Simulation summary

- VTaCSi (R3m), +1.2% biaxial strain in the (0001) plane: MACE-MPA-0 (machine-learned potential) volume 13 Å^3/atom
- Pb3HfSn2O9 (lead hafnium tin oxide) (Cmmm, #65): PBE volume 14 Å^3/atom